Simulation summary

a-In-Ga-Zn-O (In:Ga:Zn = 10:1:1) containing an H_i defect (177-atom supercell, sample 7) was studied in HISS + transition-state theory with r2SCAN prefactors (remark: a learned potential made the glass; the activation energy is too high, to judge by measurements), where its activation energy of the defect's diffusivity (charge +1, 100 to 400 °C) equals 1.51 eV and its log10 of the diffusivity's Arrhenius prefactor in cm²/s (charge +1, 100 to 400 °C) equals -0.9.

H_i in a-In-Ga-O (In:Ga = 1:2) (180-atom supercell, sample 6) was studied in r2SCAN + transition-state theory (remark: a learned potential made the glass; the activation energy is too high, to judge by measurements), where its activation energy of the defect's diffusivity (charge +1, 100 to 400 °C) equals 1.12 eV and its log10 of the diffusivity's Arrhenius prefactor in cm²/s (charge +1, 100 to 400 °C) equals -2.0.

oxygen vacancy in amorphous Ga–Zn–O (Ga:Zn = 1:2) (156-atom supercell, sample 6) was studied in DD-PBE0 + transition-state theory with r2SCAN prefactors (remark: a learned potential made the glass; not checked against measurements), where its activation energy of the defect's diffusivity (charge +2, 100 to 400 °C) equals 1.08 eV and its log10 of the diffusivity's Arrhenius prefactor in cm²/s (charge +2, 100 to 400 °C) equals -1.6.

H_i in a-In-Zn-O (In:Zn = 2:1) (168-atom supercell, sample 3) was studied in r2SCAN + transition-state theory (remark: a learned potential made the glass; the activation energy is too high, to judge by measurements), where its activation energy of the defect's diffusivity (charge +1, 100 to 400 °C) equals 1.54 eV and its log10 of the diffusivity's Arrhenius prefactor in cm²/s (charge +1, 100 to 400 °C) equals -2.0.

Within HISS + transition-state theory with r2SCAN prefactors, an O vacancy in amorphous In-Ga-Zn oxide (In:Ga:Zn = 5:1:6) (162-atom sample no. 6) (remark: a learned potential made the glass; not checked against measurements) is found to have an activation energy of the defect's diffusivity (charge +2, 100 to 400 °C) of 1.02 eV and a log10 of the diffusivity's Arrhenius prefactor in cm²/s (charge +2, 100 to 400 °C) of -0.7.

an O vacancy in amorphous In2O3 (180-atom sample no. 2) was studied in HSE06 + transition-state theory with r2SCAN prefactors (remark: a learned potential made the glass; not checked against measurements; corrected for the glass's own relaxation), where its activation energy of the defect's diffusivity (charge +2, 100 to 400 °C) equals 0.94 eV and its log10 of the diffusivity's Arrhenius prefactor in cm²/s (charge +2, 100 to 400 °C) equals -1.7.

a-In-Ga-Zn-O (In:Ga:Zn = 2:1:3) containing an H_i defect (sample-averaged) was studied in HSE06 (relaxed in HSE06) + transition-state theory with r2SCAN prefactors (remark: a learned potential made the glass; the activation energy is too high, to judge by measurements), where its activation energy of the defect's diffusivity (charge +1, 100 to 400 °C) equals 1.30 eV.

a-In-Ga-Zn-O (In:Ga:Zn = 1:1:4) containing an H_i defect (156-atom supercell, sample 3) was studied in DD-PBE0 + transition-state theory with r2SCAN prefactors (remark: a learned potential made the glass; the activation energy is too high, to judge by measurements), where its activation energy of the defect's diffusivity (charge +1, 100 to 400 °C) equals 1.07 eV and its log10 of the diffusivity's Arrhenius prefactor in cm²/s (charge +1, 100 to 400 °C) equals -1.9.